| formula | space group | functional | result |
|---|---|---|---|
| GaCo8Fe4Si3 | R-3m, rhombohedral | r²SCAN | average Bader charge of Fe 0.45 e; average Bader charge of Co -0.28 e; average Bader charge of Ga 0.20 e; average Bader charge of Si 0.09 e |
| InRh8 | I4/mmm, tetragonal | r²SCAN | average Bader charge of Rh -0.10 e; average Bader charge of In 0.77 e |
| ZnFe2 | P-3m1, trigonal | r²SCAN | average Bader charge of Fe 0.00 e; average Bader charge of Zn -0.01 e |
| C10H6N4O5Zn | P-1, triclinic | r²SCAN+rVV10 | average Bader charge of Zn 1.38 e; average Bader charge of C 0.57 e; average Bader charge of O -1.26 e; average Bader charge of N -0.85 e; average Bader charge of H 0.44 e |
| RhCoAs | F-43m, cubic | r²SCAN | average Bader charge of Co 0.32 e; average Bader charge of Rh -0.26 e; average Bader charge of As -0.06 e |
| PaNi2Rb3O6 | C2/m, monoclinic | r²SCAN+U | average Bader charge of Rb 0.82 e; average Bader charge of Ni 1.28 e; average Bader charge of Pa 2.86 e; average Bader charge of O -1.31 e |
| CaPd4AlSn2 | R-3m | r²SCAN | average Bader charge of Ca 1.42 e; average Bader charge of Pd -0.98 e; average Bader charge of Al 1.82 e; average Bader charge of Sn 0.34 e |
| Ba6As2PCl3 | C2/m, monoclinic | r²SCAN+rVV10 | average Bader charge of Ba 1.37 e; average Bader charge of As -1.86 e; average Bader charge of P -1.89 e; average Bader charge of Cl -0.88 e |
| Al3Rh2NiTiHf2 | Amm2, orthorhombic | r²SCAN | average Bader charge of Hf 1.55 e; average Bader charge of Ti 1.42 e; average Bader charge of Ni -3.04 e; average Bader charge of Rh -2.54 e; average Bader charge of Al 1.20 e |
| CdMgS2 | P3m1, trigonal | r²SCAN | average Bader charge of Mg 1.68 e; average Bader charge of Cd 0.94 e; average Bader charge of S -1.31 e |
| BiNaFr2Br6 | Fm-3m, cubic | r²SCAN+rVV10 | average Bader charge of Fr 0.88 e; average Bader charge of Na 0.87 e; average Bader charge of Bi 1.55 e; average Bader charge of Br -0.70 e |
| W4Ta5Ti | P4/mmm, tetragonal | r²SCAN | average Bader charge of Ti 0.90 e; average Bader charge of Ta 0.42 e; average Bader charge of W -0.75 e |